Computed values

Formula	System	Method	Computed widest gap near the Fermi level [eV]	Computed gap between filled and empty levels [eV]
ordered In0.75Ga0.25Te0.125Se0.875	Vac(In)^× (site 3 of 6) in a sheet, 32-atom cell	DFT-PBEsol	0.759	0.000